* Al3Pd5 in Pbam, orthorhombic, (010) in-plane biaxial strain of +3%, no out-of-plane cell relaxation: PBEsol density of states within about 0.4 eV of the Fermi energy 0.345 states/eV per atom, strain energy 29.14 meV/atom, mean in-plane normal stress in the tension-positive convention 10.09 GPa
* AlC2W3 in P63/mmc, hexagonal, uniaxial strain ε = -2.4% along [0001]: PBEsol density of states within about 0.4 eV of the Fermi energy 0.632 states/eV per atom, strain energy 6.580 meV/atom, uniaxial stress (tension positive) -7.245 GPa
* In2Pd8Se in P4/mmm, tetragonal, sheared by +4.5% between the [100] and [001] axes: optB88-vdW density of states within about 0.4 eV of the Fermi energy 0.349 states/eV per atom
* TaBi2SbO10 in P4mm, at 4.5 GPa: PBE density of states within about 0.4 eV of the Fermi energy 0.186 states/eV per atom
* Mo6Te8Tl in R-3, rhombohedral: SCAN density of states within about 0.4 eV of the Fermi energy 0.370 states/eV per atom
* InSe4V in P21/c, monoclinic: PBEsol density of states within about 0.4 eV of the Fermi energy 0.530 states/eV per atom, spin polarisation near the Fermi level 13.40 %, maximum site-projected spin moment 1.467 μB
* CaMn2Pb2 in I4/mmm, tetragonal, magnetic moments reversed on every other (110) plane: r2SCAN+rVV10 density of states within about 0.4 eV of the Fermi energy 0.472 states/eV per atom, maximum site-projected spin moment 4.068 μB
* TaSiC2 in Pm: RPBE density of states within about 0.4 eV of the Fermi energy 0.266 states/eV per atom
* ordered W0.125Mo0.875N in P2/m, monoclinic, under biaxial strain of +0.5% in the (100) plane: PBE density of states within about 0.4 eV of the Fermi energy 0.487 states/eV per atom, strain energy 1.077 meV/atom, mean in-plane normal stress in the tension-positive convention 3.623 GPa
* Ag9In2Sb in P2/m, monoclinic: PBEsol density of states within about 0.4 eV of the Fermi energy 0.279 states/eV per atom
* ReSe8W3 in P-6m2, hexagonal, at 4.5 GPa: PBE+D3(BJ) (remark: doubtful: the average over energy may be far from the value at the Fermi level itself, and can even change the other way) density of states within about 0.4 eV of the Fermi energy 0.239 states/eV per atom
* CoPW in Pnma, orthorhombic, at 12 GPa: PBE+SOC density of states within about 0.4 eV of the Fermi energy 0.613 states/eV per atom
* niobium diboride (NbB2) in P63/mmc, hexagonal, at 8 GPa: PBEsol density of states within about 0.4 eV of the Fermi energy 0.114 states/eV per atom
* Au3Cu5Sn8 in Pm, monoclinic: BLYP density of states within about 0.4 eV of the Fermi energy 0.324 states/eV per atom
* Ge2Si8Ta2W3 in Fmm2, orthorhombic: optB88-vdW density of states within about 0.4 eV of the Fermi energy 0.258 states/eV per atom
* HfNbO8Zr2 in P-4m2, tetragonal, under biaxial strain of +1.5% in the (001) plane: LDA (remark: doubtful: the average over energy may be far from the value at the Fermi level itself, and can even change the other way) density of states within about 0.4 eV of the Fermi energy 0.252 states/eV per atom